Calculated properties

a shorted capacitor of polar (Pca21) Hf0.5Zr0.5O2 (001) between Ag(111) electrodes, 8 cation planes thick, ordered alloy, fcc Ag strained to fit the film, abrupt single-domain model, polarization counted from cubic fluorite, polarized from bottom to top, with one O moved from the film's outermost layer into the electrode at the top interface, one per 79 Å², neutral cell, planes counted from the interface that the polarization points away from by r²SCAN+rVV10 (remark: not checked against measurements) → average Bader charge of the cations in cation plane 7 2.66 e, average Bader charge of the cations in cation plane 8 2.42 e
wurtzite Zn0.67Mg0.33O(0001) film sandwiched between N-terminated ZrN(111) electrodes under short-circuit conditions, 8 cation planes thick, ordered alloy with zigzag chains of the rarer cation, rock-salt ZrN strained to fit the film, abrupt single-domain model, planes counted from the interface that the polarization points away from by r²SCAN+rVV10 (remark: not checked against measurements; an electrode reconstructed) → average Bader charge of the cations in cation plane 7 1.41 e, average Bader charge of the cations in cation plane 8 1.40 e
a shorted capacitor of polar (Pca21) ZrO2 (001) between O-ended IrO2(100) electrodes, 8 cation planes thick, rutile IrO2 strained to fit the film, single domain, polarization counted from cubic fluorite, polarized from bottom to top, with one O moved from the film's outermost layer into the electrode at the top interface, one per 80 Å², neutral cell, planes counted from the interface that the polarization points away from by r²SCAN+rVV10 (remark: not checked against measurements; an electrode reconstructed; the film didn't stay uniform, so its phase and any polarization are only the starting ones) → average Bader charge of the cations in cation plane 7 2.67 e, average Bader charge of the cations in cation plane 8 2.63 e
short-circuited Mo(110)/Pca2_1-ZrO2(001)/Mo(110) heterostructure, 8 cation planes thick, bcc Mo strained to fit the film, abrupt single-domain model, polarization counted from cubic fluorite, with 1/2 H added for each outermost cation at its top interface, polarized toward the top interface, planes counted from the interface that the polarization points away from by r²SCAN+rVV10 (remark: not checked against measurements) → average Bader charge of the cations in cation plane 7 2.67 e, average Bader charge of the cations in cation plane 8 2.35 e
short-circuited TiN(111)/HfO2(001)/TiN(111) capacitor with a polar Pca2_1 film and Ti-terminated electrodes, 8 cation planes thick, rock-salt TiN strained to fit the film, abrupt single-domain model, polarization counted from cubic fluorite, with 1/2 O removed for each outermost cation at its top interface, polarized away from the top interface, planes counted from the interface that the polarization points away from by r²SCAN+rVV10 (remark: not checked against measurements) → average Bader charge of the cations in cation plane 7 2.64 e, average Bader charge of the cations in cation plane 8 1.89 e
short-circuited W(110)/Pca2_1-ZrO2(001)/W(110) heterostructure, 10 cation planes thick, bcc W strained to fit the film, abrupt single-domain model, polarization counted from cubic fluorite, planes counted from the interface that the polarization points away from by r²SCAN+rVV10 (remark: not checked against measurements) → average Bader charge of the cations in cation plane 7 2.68 e, average Bader charge of the cations in cation plane 8 2.68 e, average Bader charge of the cations in cation plane 9 2.67 e, average Bader charge of the cations in cation plane 10 2.29 e
short-circuited TiN(111)/Hf0.5Zr0.5O2(001)/TiN(111) capacitor with a polar Pca2_1 film and Ti-terminated electrodes, 8 cation planes thick, ordered alloy, rock-salt TiN strained to fit the film, abrupt single-domain model, polarization counted from cubic fluorite, with Al in place of the metal of the electrode's first plane at its top interface, polarized toward the top interface, planes counted from the interface that the polarization points away from by r²SCAN+rVV10 (remark: not checked against measurements; the film became distorted at an interface) → average Bader charge of the cations in cation plane 7 2.54 e, average Bader charge of the cations in cation plane 8 2.20 e
wurtzite Ga0.67Sc0.33N(0001) film sandwiched between Al-terminated RhAl(001) electrodes under short-circuit conditions, 8 cation planes thick, ordered alloy with zigzag chains of the rarer cation, CsCl-type RhAl strained to fit the film, abrupt single-domain model, planes counted from the interface that the polarization points away from by r²SCAN+rVV10 (remark: not checked against measurements) → average Bader charge of the cations in cation plane 7 1.69 e, average Bader charge of the cations in cation plane 8 1.15 e
short-circuited W(110)/Pca2_1-Hf0.5Zr0.5O2(001)/W(110) heterostructure, 8 cation planes thick, ordered alloy, bcc W strained to fit the film, single domain, polarization counted from cubic fluorite, with Ge in place of all the outermost cations at its top interface, polarized away from the top interface, planes counted from the interface that the polarization points away from by r²SCAN+rVV10 (remark: not checked against measurements; an interface reacted) → average Bader charge of the cations in cation plane 7 2.67 e, average Bader charge of the cations in cation plane 8 2.32 e
short-circuited TaC(110)/Hf0.5Zr0.5O2(001)/TaC(110) capacitor with a ferroelectric Pca2_1 film, 8 cation planes thick, ordered alloy, rock-salt TaC strained to fit the film, abrupt single-domain model, polarization counted from cubic fluorite, planes counted from the interface that the polarization points away from by r²SCAN+rVV10 (remark: not checked against measurements) → average Bader charge of the cations in cation plane 7 2.65 e, average Bader charge of the cations in cation plane 8 2.39 e
wurtzite Al0.67Sc0.33N(0001) film sandwiched between Ti-terminated TiN(111) electrodes under short-circuit conditions, 8 cation planes thick, ordered alloy with zigzag chains of the rarer cation, rock-salt TiN strained to fit the film, abrupt single-domain model, polarized from bottom to top, with one added N atom in the layer of cation plane 6 from the bottom, one per 55 Å², neutral cell, planes counted from the interface that the polarization points away from by r²SCAN+rVV10 (remark: not checked against measurements; the electrode is strained by up to 5.6%) → average Bader charge of the cations in cation plane 7 2.23 e, average Bader charge of the cations in cation plane 8 1.78 e
a shorted capacitor of polar (Pca21) Hf0.5Zr0.5O2 (001) between Ni(111) electrodes, 8 cation planes thick, ordered alloy, fcc Ni strained to fit the film, abrupt single-domain model, polarization counted from cubic fluorite, planes counted from the interface that the polarization points away from by r²SCAN+rVV10 (remark: not checked against measurements) → average Bader charge of the cations in cation plane 7 2.67 e, average Bader charge of the cations in cation plane 8 2.42 e
ferroelectric orthorhombic (Pca2_1) Hf0.5Zr0.5O2(001) sandwiched between short-circuited Si-terminated CoSi2(001) electrodes, 8 cation planes thick, ordered alloy, fluorite-type CoSi2 strained to fit the film, abrupt single-domain model, polarization counted from cubic fluorite, with 1/2 N added for each outermost cation at its top interface, polarized toward the top interface, planes counted from the interface that the polarization points away from by r²SCAN+rVV10 (remark: not checked against measurements; the electrode is strained by up to 5.1%) → average Bader charge of the cations in cation plane 7 2.66 e, average Bader charge of the cations in cation plane 8 2.53 e
short-circuited Co(0001)/wurtzite Al0.75Y0.25N(0001)/Co(0001) capacitor, 8 cation planes thick, ordered alloy with zigzag chains of the rarer cation, hcp Co strained to fit the film, abrupt single-domain model, planes counted from the interface that the polarization points away from by r²SCAN+rVV10 (remark: not checked against measurements) → average Bader charge of the cations in cation plane 7 2.28 e, average Bader charge of the cations in cation plane 8 2.13 e
a shorted capacitor of polar (Pca21) Hf0.5Zr0.5O2 (111) between Pt(111) electrodes, 8 cation planes thick, ordered alloy, fcc Pt strained to fit the film, abrupt single-domain model, polarization counted from cubic fluorite, planes counted from the interface that the polarization points away from by r²SCAN+rVV10 (remark: not checked against measurements; an electrode reconstructed) → average Bader charge of the cations in cation plane 7 2.67 e, average Bader charge of the cations in cation plane 8 2.58 e